DFT results

Task: estimate the r²SCAN+U result for Ag4Ni3Sb2O10 (C2/m, monoclinic).
Answer: elastic constant (C46) 0.9 GPa

Task: estimate the r2SCAN result for Y2NiIrGa4 (Amm2, orthorhombic).
Answer: elastic constant (C44) 36.6 GPa, elastic constant (C55) 58.4 GPa and elastic constant (C66) 92.3 GPa

Q: What does r2SCAN give for MgAs4 (P21/c)?
A: The elastic constant (C46) is -1.4 GPa.

Task: estimate the r2SCAN result for Y8NiSe3S4 (R-3m, rhombohedral).
Answer: elastic constant (C11) 139 GPa, elastic constant (C12) 42.9 GPa, elastic constant (C13) 58.2 GPa, elastic constant (C33) 128 GPa, elastic constant (C44) 65.0 GPa and elastic constant (C14) -20.5 GPa

Task: estimate the r2SCAN result for ZnGa4Al7 (P-3m1, trigonal).
Answer: elastic constant (C11) 111 GPa, elastic constant (C12) 67.6 GPa, elastic constant (C13) 63.1 GPa, elastic constant (C33) 108 GPa, elastic constant (C44) 15.1 GPa and elastic constant (C14) 1.1 GPa

Task: estimate the r2SCAN result for SrMgPd (Pnma, orthorhombic).
Answer: elastic constant (C44) 31.2 GPa, elastic constant (C55) 18.5 GPa and elastic constant (C66) 25.4 GPa

Task: estimate the r2SCAN result for Y2Pt5Si2 (P4/mmm).
Answer: elastic constant (C11) 223 GPa, elastic constant (C12) 116 GPa, elastic constant (C13) 147 GPa, elastic constant (C33) 259 GPa, elastic constant (C44) 86.2 GPa and elastic constant (C66) 36.8 GPa

Q: What does r2SCAN give for CrCoRh4Ga2 (P4/mmm)?
A: The elastic constant (C11) is 364 GPa, the elastic constant (C12) is 106 GPa, the elastic constant (C13) is 176 GPa, the elastic constant (C33) is 294 GPa, the elastic constant (C44) is 129 GPa and the elastic constant (C66) is 67.5 GPa.